DFT results

According to r²SCAN, W₂V (space group I4/mmm) (+3% shear deformation between [001] and [110]) has an average distance from each atom to its closest neighbor of 2.637 Å, a minimum distance from V to its nearest neighbors of 2.637 Å and a longest V bond length in the first coordination shell of 2.715 Å.
According to r²SCAN, CuLaP (space group I4₁md) (at the lattice parameters of LaRhP) has an average distance from each atom to its closest neighbor of 2.649 Å and an average of the 3 shortest interatomic distances from the Cu site of 2.394 Å.
According to HSE06+D3, trigonal elemental selenium (under biaxial strain of -2.25% in the (101̄0) plane, other dimensions fixed) has an average distance from each atom to its closest neighbor of 2.344 Å, a minimum distance from Se to its nearest neighbors of 2.343 Å and a longest Se bond length in the first coordination shell of 2.344 Å.
At the r²SCAN+D3(BJ) level, InGaBi2S2 (space group Cm) (+3.38% shear strain between [001] and [010]) shows an average distance from each atom to its closest neighbor of 2.541 Å, a minimum distance from Ga to its nearest neighbors of 2.365 Å and a longest Ga bond length in the first coordination shell of 2.694 Å.
According to r²SCAN, Zn₄HfZr (space group F4̄3m) (at the lattice parameters of ZrTiZn₄) has an average distance from each atom to its closest neighbor of 2.699 Å and an average of the 16 shortest interatomic distances from the Hf site of 3.027 Å.
At the r²SCAN level, YCsTe₂ (space group P6₃/mmc) (at the lattice parameters of CsLaTe₂) shows an average distance from each atom to its closest neighbor of 3.384 Å and an average of the 6 shortest interatomic distances from the Y site of 3.195 Å.
According to r²SCAN, NiIr5 (space group P-6m2) (on the lattice of NiCu5) has an average distance from each atom to its closest neighbor of 2.456 Å and an average of the 12 shortest interatomic distances from the Ir site of 2.527 Å.
At the r²SCAN+D3(BJ) level, V₂CSe₂ (space group R3̄m) (at the lattice parameters of Nb₂CSe₂) shows an average distance from each atom to its closest neighbor of 2.312 Å and an average of the 3 shortest interatomic distances from the V site of 2.168 Å.
At the r²SCAN level, NbTiSrBaO₆ (space group F4̄3m) (at the lattice parameters of BaSrZrNbO₆) shows an average distance from each atom to its closest neighbor of 2.231 Å and an average of the 6 shortest interatomic distances from the Ti site of 2.064 Å.
According to r²SCAN, CaMgAu2In2 (space group P-3m1) (on the lattice of SrMgAu2In2) has an average distance from each atom to its closest neighbor of 2.915 Å and an average of the 14 shortest interatomic distances from the Ca site of 3.560 Å.
At the r²SCAN level, Lu6AlGaN2 (space group Fm-3m) (on the lattice of Sc6AlGaN2) shows an average distance from each atom to its closest neighbor of 2.375 Å and an average of the 2 shortest interatomic distances from the Lu site of 2.193 Å.
At the r²SCAN level, AlIn₆As₇ (space group I4̄m2) (at the lattice parameters of In₆AlP₇) shows an average distance from each atom to its closest neighbor of 2.520 Å and an average of the 4 shortest interatomic distances from the As site of 2.531 Å.
At the PBEsol level, Ta₄N₂PAs (space group P6̄m2) (at the lattice parameters of V₄N₂PAs) shows an average distance from each atom to its closest neighbor of 2.159 Å and an average of the 3 shortest interatomic distances from the Ta site of 2.080 Å.
According to r²SCAN, HfZrInAl (space group P4mm) (on the lattice of HfTiInAl) has an average distance from each atom to its closest neighbor of 2.898 Å and an average of the 12 shortest interatomic distances from the Zr site of 2.992 Å.
At the r²SCAN+D3(BJ) level, Bi₃SbSe₂Te₄ (space group R3m) (uniaxial ε_[11̄00] = +1.5%, ε_⊥ = 0) shows an average distance from each atom to its closest neighbor of 3.005 Å, a minimum distance from Bi to its nearest neighbors of 2.888 Å and a longest Bi bond length in the first coordination shell of 3.279 Å.
According to r²SCAN, W2Nb5 (space group R-3m) (on the lattice of Ta2Nb5) has an average distance from each atom to its closest neighbor of 2.802 Å and an average of the 8 shortest interatomic distances from the W site of 2.848 Å.
At the r²SCAN level, AlZnCuNi (space group F4̄3m) (at the lattice parameters of PdCuZnAl) shows an average distance from each atom to its closest neighbor of 2.595 Å and an average of the 8 shortest interatomic distances from the Ni site of 2.595 Å.
According to r²SCAN, LiIr₃ (space group P4/mmm) (at the lattice parameters of Ir₃Zn) has an average distance from each atom to its closest neighbor of 2.687 Å and an average of the 12 shortest interatomic distances from the Li site of 2.720 Å.
According to PBEsol, AlCu₆Ta (space group P4/mmm) (at the lattice parameters of TaPd₆Al) has an average distance from each atom to its closest neighbor of 2.742 Å and an average of the 12 shortest interatomic distances from the Cu site of 2.744 Å.
According to r²SCAN, PdPt5Ag2 (space group Immm) (+1.6% uniaxial strain along [001], other dimensions held) has an average distance from each atom to its closest neighbor of 2.767 Å, a minimum distance from Ag to its nearest neighbors of 2.767 Å and a longest Ag bond length in the first coordination shell of 2.844 Å.
At the r²SCAN level, Hg₄SSeTe₂ (space group R3m) (at the lattice parameters of Cd₄SSeTe₂) shows an average distance from each atom to its closest neighbor of 2.679 Å and an average of the 4 shortest interatomic distances from the Hg site of 2.725 Å.
According to r²SCAN, Al₂O₃ (aluminium oxide) (space group C2/m) (at the lattice parameters of Ga₂O₃) has an average distance from each atom to its closest neighbor of 1.840 Å and a mean first-shell distance at the Al site of 1.930 Å.
At the r²SCAN level, Hg₄SiGe₃Te₄ (space group P3m1) (under biaxial strain of -2.25% in the (0001) plane, other dimensions fixed) shows an average distance from each atom to its closest neighbor of 2.801 Å, a minimum distance from Te to its nearest neighbors of 2.713 Å and a longest Te bond length in the first coordination shell of 2.848 Å.
At the r²SCAN level, Pb₃GeO₆ (space group R3̄) (at the lattice parameters of Pb₃SnO₆) shows an average distance from each atom to its closest neighbor of 2.112 Å and an average of the 6 shortest interatomic distances from the Ge site of 1.962 Å.
At the HSE06 level, BaNa₄P₂ (space group R3̄m) (at the lattice parameters of Na₄RaP₂) shows an average distance from each atom to its closest neighbor of 2.987 Å and an average of the 14 shortest interatomic distances from the Ba site of 3.597 Å.
According to r²SCAN, SrCaMg₄Si₂Sn₂ (space group Amm2) (at the lattice parameters of SrCaMg₄Ga₂Sn₂) has an average distance from each atom to its closest neighbor of 2.875 Å and an average of the 5 shortest interatomic distances from the Si site of 2.739 Å.
At the r²SCAN level, ZnGeP₂ (ZGP) (space group P4̄m2) (under biaxial strain of +3% in the (001) plane, other dimensions fixed) shows an average distance from each atom to its closest neighbor of 2.385 Å, a minimum distance from P to its nearest neighbors of 2.380 Å and a longest P bond length in the first coordination shell of 2.402 Å.
At the r²SCAN+D3(BJ) level, V₂HfS₃Se₃ (space group P3m1) (at the lattice parameters of HfSn₂S₃Se₃) shows an average distance from each atom to its closest neighbor of 2.519 Å and an average of the 6 shortest interatomic distances from the V site of 2.517 Å.
At the HSE06 level, MnNa₃H₆ (space group R3̄) (under biaxial strain of -3.6% in the (112̄0) plane, other dimensions fixed) shows an average distance from each atom to its closest neighbor of 1.809 Å, a minimum distance from Na to its nearest neighbors of 2.110 Å and a longest Na bond length in the first coordination shell of 3.084 Å.
At the HSE06 level, KMg₄SbBi₂ (space group P4/mmm) (uniaxial ε_[001] = +2.4%, ε_⊥ = 0) shows an average distance from each atom to its closest neighbor of 3.050 Å, a minimum distance from K to its nearest neighbors of 4.033 Å and a longest K bond length in the first coordination shell of 4.742 Å.
According to r²SCAN+D3(BJ), BaPbI (space group R-3m) (+3% uniaxial strain along [11-20], other dimensions held) has an average distance from each atom to its closest neighbor of 3.328 Å, a minimum distance from Ba to its nearest neighbors of 3.431 Å and a longest Ba bond length in the first coordination shell of 3.568 Å.
According to r²SCAN, Ruddlesden–Popper Sr3Ti2O7 (space group I4/mmm) (+2.25% shear strain between [100] and [001]) has an average distance from each atom to its closest neighbor of 2.105 Å, a minimum distance from O to its nearest neighbors of 1.939 Å and a longest O bond length in the first coordination shell of 1.985 Å.